We ran r2SCAN+rVV10 on the reaction PhPO3H2 → C6H6O3P* + H* (by O-H scission, opening one of the surface's Si-O bonds; PhPO3H2 = phenylphosphonic acid) on amorphous SiO2 with 4.1 OH per nm² (1.45 nm² cell) (remark: one patch of a glass that a learned potential made; the slab has a lower form) and found that its Bader partial charge on the reacting Si atom in the transition-state structure is 3.37 e and its Bader partial charge on the reacting H atom in the transition-state structure is 0.65 e.
When the reaction APTES → SiC9H23NO3* (in which the surface's N-Si bond parts; APTES = (3-aminopropyl)triethoxysilane) on amorphous Si3N4 with 4.3 NH2 and 4.3 NH per nm² (1.16 nm² cell) is calculated with r2SCAN+rVV10 (remark: one patch of a glass that a learned potential made; the slab has a lower form), the Bader partial charge on the reacting Si atom in the transition-state structure is 3.12 e.